Simulation summary

Cs₂MgI₂Br₂ in I4/mmm by PET-OMAD-S (machine-learned potential) -> atomic volume 38.8 A^3/atom
KNaMg2As2 in P4mm by LDA -> electron band mass 0.13 m_e
GaAl₃N₃As in Pm by r2SCAN -> near-Fermi-level density of states (DOS, window half-width ≈ 0.2 eV) 0.045 states/eV per atom
MgWO₄ in P2₁/c by PBEsol (remark: doubtful: two programs disagree under PBEsol) -> electron band mass 2.80 m_e